Simulation summary

Formula & Symmetry & Theory & Result \\
\hline
CsAuC2 & P4/mmm & r2SCAN meta-GGA & in-plane (ab) electron effective mass 0.84 mₑ; electron mass parallel to the c-axis 0.22 mₑ \\
BrI$_2$Pu & #71 & r2SCAN+rVV10 & m$_e$*[010] 2.8 mₑ; conduction-band effective mass along a 7.1 mₑ \\
K$_2$O$_{13}$Zr$_6$ & #12 & r2SCAN meta-GGA & m$_n$* at 12° to the bc-plane normal 1.6 mₑ; m$_e$*[010] 3.0 mₑ; m$_e$* (12° from [001]) 5.4 mₑ \\
K$_3$O$_8$S$_2$Tl & #164 & r2SCAN meta-GGA & in-plane (ab) electron effective mass 1.2 mₑ; electron mass parallel to the c-axis 2.3 mₑ \\
Cr$_2$Na$_3$NiS$_6$ & #12 & r2SCAN meta-GGA & conduction-band effective mass at 7° from the a axis 5.9 mₑ; m$_e$*[010] 12 mₑ; m$_e$* at 7° from the ab-plane normal 12 mₑ \\
AgLaO$_8$Se$_2$ & #164 & r2SCAN meta-GGA & in-plane (ab) electron effective mass 0.51 mₑ; electron mass parallel to the c-axis 0.70 mₑ \\
F$_3$O$_3$V$_2$ & #1 & r2SCAN+U & m$_n$* at 7° to the bc-plane normal 21 mₑ \\
monoclinic K$_2$CeInCl$_8$ & No. 10 & r2SCAN+U & m$_e$*[010] 9.7 mₑ \\